Calculated properties

amorphous 2:2:1 indium-gallium-zinc oxide, O atom (of a hydroxyl; neighbours Ga at 1.83 Å (which has 4 O), In at 2.18 Å (5 O); H at 0.986 Å; 0.99 Å from the defect) at interstitial H (charge +1; as a hydroxyl; nearest metals Ga at 2.3 Å, Ga at 2.5 Å, Zn at 2.6 Å, In at 2.7 Å and Zn at 3.2 Å) by r²SCAN with half a core hole (remark: such values missed their lab check; a learned potential made the glass) -> shift in the O K-edge absorption threshold with respect to the same atom without the defect 1.17 eV, O K-edge XAS centroid shift vs. the same atom in the defect-free structure 1.16 eV
CF$_3$CO(ads) on Rh(100) by rev-vdW-DF2 (remark: this method missed its lab check) -> E$_f$ (vs. H$_2$O(g), CH$_4$(g), HF(g), H$_2$(g)) 3.15 eV
Al(CH$_3$CH(CH$_2$)CH$_3$)2(a) + ZrF$_4$(a) → Al(CH$_3$CH(CH$_2$)CH$_3$)2F(a) + ZrF$_3$(a) on Al-terminated D023-ZrAl$_3$ (110) by RPBE//rev-vdW-DF2 (remark: the saddle has no imaginary mode on a rigid slab) -> activation energy E$_a$ (reference: reactants adsorbed separately) 0.84 eV
amorphous In-Ga oxide (In:Ga = 1:1), Ga atom (bonded to 5 O; 2.47 Å from the defect) at interstitial H (charge +1; as a hydroxyl; nearest metals Ga at 2.4 Å, Ga at 2.5 Å, In at 2.6 Å, In at 2.6 Å and In at 2.7 Å) by HSE06 on r²SCAN geometries (remark: such values missed their lab check; a learned potential made the glass) -> quadrupole interaction constant C_Q of the ⁷¹Ga nucleus -22.9 MHz
Al$_3$Ti (I4/mmm), freestanding 1.13 nm (101) film, D022 structure, 13 atomic layers, both faces Al-terminated and cut 0.87 Å above the next Al layer by r2SCAN (remark: not checked against measurements) -> formation energy per atom relative to the bulk compound at 0 K (chemical potential of excess atoms taken from aluminum metal) 0.284 eV/atom, excess energy per unit nominal surface area at 0 K with metallic aluminum as the reference for surplus atoms 1.65 J/m2
splitting of the Si–Si linkage in SiF$_3$-SiH$_3$ (a molecular model of silicon) by the combined action of HF and H$_3$O⁺ in water, 3 further explicit waters, etchant at 1 mol/L, its parts already together, associative path by r²SCAN-D4/SMD//B3LYP-D4 (remark: this method missed its lab check) -> Gibbs free energy of activation ΔG‡ at 25 °C for the greatest climb from the reactants or any previously reached minimum 130.1 kJ/mol, base-10 logarithm of the per-bond Eyring rate in s⁻¹ at 25 °C and a pre-associated etchant concentration of 1 mol L⁻¹ -10.0
a shorted capacitor of wurtzite Ga0.67Sc0.33N (0001) between Si-ended NiSi2(111) electrodes, 8 cation planes thick, ordered alloy with zigzag chains of the rarer cation, fluorite-type NiSi2 strained to fit the film, abrupt single-domain model by RPBE on r²SCAN+rVV10 geometries (remark: not checked against measurements) -> normal component of the electric field within the film (negative if directed against the polarisation) -0.4 MV/cm
diamond cubic Si (Fd-3m), interstitial Rh, charge +1, spin 1, about Td symmetry, nucleus: Si with 4 Si at 2.33 to 2.40 Å and 1 Rh at 2.48 Å, 2.48 Å from the atom with the most spin, mean of 4 alike by r²SCAN on HSE06 geometries -> ∫(ρ↑ − ρ↓) dV over the atom's Voronoi cell 0.110 electrons